Calculated properties

Formula	Space group	Theory	Result
Ni$_2$ZrLi	Fm$\bar{3}$m, No. 225	DFT-r2SCAN	calculated density 6.45 g/cc; energy relative to competing phases 177 meV atom⁻¹; E$_{coh}$ 4.30 eV per atom; Fermi-level density of states 0.68 per eV per atom
Cs2CeCl6	Fm-3m	DFT-HSE06	computed band-gap energy 3.4 eV
FeHf$_2$Te	P6$_3$/mmc, No. 194	DFT-r2SCAN	ΔE$_f$ -0.2 eV per atom
KYGeS4	P21, #4	DFT-r2SCAN	calculated density 3.05 g/cc; energy relative to competing phases -19 meV atom⁻¹; E$_{coh}$ 4.40 eV per atom
LiPo	P-6m2	r²SCAN+rVV10	mean atomic volume 28 Å³ per atom
RbF$_3$	I4$_1$/amd, No. 141	DFT-HSE06	computed direct gap E$_g$^dir 4.47 eV
Zr$_2$Se$_3$	Immm, No. 71	r²SCAN+D4	energy relative to competing phases 55 meV atom⁻¹; Fermi-level density of states 0.45 per eV per atom
AgMoO$_6$As	Pca2$_1$, No. 29	r²SCANh	mean atomic volume 14 Å³ per atom
HfMgF$_6$	R$\bar{3}$, No. 148	r²SCAN+rVV10	mean atomic volume 14 Å³ per atom
CsSnBr3	Imma	r²SCAN+rVV10	calculated density 4.28 g/cc; E$_{coh}$ 3.09 eV per atom
Th3P4	I-43d	DFT-r2SCAN	net magnetic moment μ 0.0 Bohr magnetons per atom
LaCdIn	P63mc	DFT-r2SCAN	ΔE$_f$ -0.6 eV per atom